Crystal & Symmetry & Theory & ion-clamped dielectric constant (r²SCAN) \\
\hline
tetragonal NbDyO$_4$ & - & r2SCAN & 4.45 \\
ZnSiAsP & Cc & r2SCAN & 10.21 \\
Ho3ScO6 & R-3 & r2SCAN & 3.87 \\
antiperovskite Li$_3$OBr & Pm$\bar{3}$m & r2SCAN & 3.35 \\
Mg2Ga2S5 & P-3m1 & r2SCAN & 5.16 \\
K2TeO3 & P-3 & r2SCAN & 2.66 \\
BiAlB$_2$O$_6$ & C2 & r2SCAN & 2.97 \\
SmZnPO & R-3m & r2SCAN & 7.79 \\
Sc2(CN2)3 & R-3c & r2SCAN & 4.32 \\
orthorhombic TaBiO$_4$ & - & r2SCAN & 5.35 \\
Ag2CdZn3Ga2S8 & P1 & r2SCAN & 5.75 \\
FeSi-type RuGe & - & r2SCAN & 42.21 \\
AlNa$_3$As$_2$ & Ibam & r2SCAN & 6.42 \\
Ga$_2$Sr$_3$As$_4$ & C2/c & r2SCAN & 9.20 \\
Sc$_2$SrO$_4$ & Pnma & r2SCAN & 4.19 \\
GaBe$_2$CuS$_4$ & I$\bar{4}$2m & r2SCAN & 5.99 \\
marcasite-type RuAs$_2$ & - & r2SCAN & 19.31 \\
MgCa$_2$Si$_2$O$_7$ & P$\bar{4}$2$_1$m & r2SCAN & 2.75 \\
Al$_2$Sr$_2$SiO$_7$ & P2$_1$ & r2SCAN & 2.79 \\
HgMg$_4$S$_5$ & Cmc2$_1$ & r2SCAN & 4.36 \\
ilmenite-type KSbO$_3$ & - & r2SCAN & 3.02 \\
GeSiS$_3$ & P2$_1$/c & r2SCAN & 5.85 \\
Tl2Cu3GaSe4 & C222 & r2SCAN & 11.55 \\
MgAs$_2$O$_6$ & P$\bar{3}$1m & r2SCAN & 3.45 \\